Q: What does PBEsol+DMFT give for Co substituting for Li (site 2 of 2) in Li2ScRhO4 in P2/m (1 in 8)?
A: The maximum long-time d-shell magnetic moment in the paramagnetic phase is 1.901 Bohr magnetons and the largest unscreened (instantaneous) d-shell local moment is 1.943 Bohr magnetons.

Q: What does DFT-r2SCAN give for CaLa2Pt2PdSn3 in Amm2?
A: The average volume per atom is 23.3 Å3/atom.